Simulation summary

HISS gives arsenic on the gallium site near the Al2O3/arsenic-terminated In0.5Ga0.5As(001) interface (top interface Al2O3/In0.5Ga0.5As(001) with As termination, no. 1, 2.3 Å on the In0.5Ga0.5As side) (remark: one site in one model; shallow levels aren't counted) a stable charge with the Fermi level at the VBM of In0.5Ga0.5As of 2 e and a stable charge with the Fermi level at the CBM of In0.5Ga0.5As of 0.00 e.